Computed values

Zr2Te (Cmcm) by r2SCAN => unit cell dimension a 3.736 Å, unit cell dimension b 14.59 Å, unit-cell edge length c 4.928 Å, mass density 7.667 g cm⁻³, average nearest-neighbor distance 3.023 Å, distance from zirconium to the closest atom in its first coordination shell 2.997 Å
C18H8B2N4O4 (P-1) by r2SCAN+D3(BJ) (remark: without LO-TO splitting) => highest optical phonon frequency at Γ 3234 cm⁻¹
rhombohedral CrMnCo4Al2 (R-3m, #166) by r2SCAN => electronic density of states near the Fermi level (within about 0.2 eV) 0.644 states/eV per atom, spin polarization near the Fermi level 85.55 %, largest local magnetic moment (spin contribution) 3.022 Bohr magnetons
rhombohedral FeAu (R-3m, #166) by HSE06 (remark: doubtful: it includes the strain energy of another functional's geometry) => total energy with respect to the P4/mmm structure 139.4 meV atom⁻¹
Pt5Ni7 (P2) by PBEsol => cell volume per atom 13 A^3/atom
tetragonal Fe2WCSn (P4/mmm, #123), -2% (001) biaxial strain by HISS => electronic density of states near the Fermi level (within about 0.2 eV) 0.211 states/eV per atom, spin polarization near the Fermi level -73.85 %, largest local magnetic moment (spin contribution) 2.473 Bohr magnetons
monoclinic ordered Cd0.2Mg0.8Se0.6Te0.4 (Cm, #8) by LDA => conduction-band effective mass 0.15 mₑ
cubic Cs2LiFeCl6 (Fm-3m, #225) by r2SCAN (remark: not the ground state) => cell volume per atom 26 A^3/atom
monoclinic Pt2PdNi4 (C2/m, #12), ferromagnetic by LDA => net spin moment 0.5 μB per atom
ScHfP (P4/nmm) by PBEsol => incompressibility 120 GPa
tetragonal K2ZrTaN6 (P4/mmm, #123), P4/mmm chemical order, 67% hetero-pairs by HSE06 (remark: doubtful: it includes the strain energy of another functional's geometry) => energy relative to the ordered Fm-3m structure 12.35 meV atom⁻¹
monoclinic C22H18N4O6S2 (P21/c, #14), under uniaxial strain of +1.5% in the [100] direction by MACE-MPA-0+D3(BJ) (machine-learned potential) => strain-induced change in total energy 0.310 meV atom⁻¹, uniaxial stress (+ tensile, − compressive) 0.599 GPa
ZrV2S (Cmcm) by BEEF-vdW => electronic density of states near the Fermi level (within about 0.2 eV) 0.613 states/eV per atom
La2CoAlO6 (R-3) by PBEsol => cell volume per atom 11 A^3/atom
MnPd3Ag4 (Immm) by BEEF-vdW => net spin moment 0.6 μB per atom
CdHg3Zn3S7 (R3m) by HSE06 => calculated lowest direct bandgap 1.280 eV, median of the energy distribution of optical transitions 6.425 eV